Computed values

GaAs:Y (F-43m, [Y] = 1.4×10²¹ cm⁻³, 6.25% of the Ga sublattice), neutral dopants on a regular lattice, r2SCAN cell of the dopant-free crystal, SOC off | LAK on r²SCAN geometries (remark: not checked against measurements) | average energy of the next-to-lowest Y d-derived level within the conduction band, referenced to the valence-band maximum: 4.42 eV | onset of the second-lowest Y d-derived conduction-band level above the VBM: 3.71 eV | top of the second-lowest Y d-derived conduction-band level, measured from the valence band maximum: 4.96 eV | occupation of the second-lowest Y d level in the conduction band: 0.0 % | percentage of the second-lowest Y d level in the conduction band residing on the Y atom: 33 %